Calculated properties

When polar o-Hf0.5Zr0.5O2 co-doped on the cation sublattice with Y (6.25%) and P (6.25%) (stress-free, one quasi-random Hf14Zr14Y2P2O64 cell, single domain, axis 1 the long one and 3 along the polarization as counted from fluorite) is calculated with PBEsol (remark: not checked against measurements), the C11 is 287 GPa, the C22 is 308 GPa, the C33 is 317 GPa, the C23 is 126 GPa, the C13 is 108 GPa and the C12 is 116 GPa. We ran LDA on wurtzite Zn0.67Mg0.33O doped with Ga (4.17% of cation sites), charge-compensated by cation vacancies (2.08% of cation sites) (stress-free, one quasi-random Zn29Mg16Ga2O48 cell, single domain) (remark: not checked against measurements) and found that its C11 is 204 GPa, its C12 is 121 GPa, its C13 is 106 GPa, its C33 is 187 GPa and its C44 is 41 GPa. We ran LDA on polar orthorhombic (Pca21) Hf0.75Zr0.25O2 with Mg on 6.25% of the cation sites and compensating vacancies on 3.12% of the O sites (stress-free, one quasi-random Hf23Zr7Mg2O62 cell, single domain, axis 1 the long one and 3 along the polarization as counted from fluorite) (remark: not checked against measurements) and found that its C11 is 376 GPa, its C22 is 391 GPa, its C33 is 398 GPa, its C23 is 138 GPa, its C13 is 125 GPa and its C12 is 157 GPa. We ran LDA on polar Pca2₁ HfO2 with cation-site Sc and anion-site H fractions of 6.25% and 3.12% respectively (stress-free, one quasi-random Hf30Sc2O62H2 cell, single domain, axis 1 the long one and 3 along the polarization as counted from fluorite) (remark: not checked against measurements) and found that its C11 is 418 GPa, its C22 is 405 GPa, its C33 is 398 GPa, its C23 is 138 GPa, its C13 is 132 GPa and its C12 is 166 GPa. We ran r2SCAN on wz-GaN:Be,Hf with 8.33% Be and 8.33% Hf as percentages of all cation sites (stress-free, one quasi-random Ga40Be4Hf4N48 cell, single domain) (remark: not checked against measurements) and found that its C11 is 334 GPa, its C12 is 130 GPa, its C13 is 105 GPa, its C33 is 346 GPa and its C44 is 90 GPa. When polar orthorhombic (Pca21) HfO2 with Y on 3.12% of the cation sites and V on 3.12% of the cation sites (stress-free, one quasi-random Hf30YVO64 cell, single domain, axis 1 the long one and 3 along the polarization as counted from fluorite) is calculated with r2SCAN+rVV10 (remark: not checked against measurements), the C11 is 338 GPa, the C22 is 392 GPa, the C33 is 388 GPa, the C23 is 125 GPa, the C13 is 97 GPa and the C12 is 126 GPa.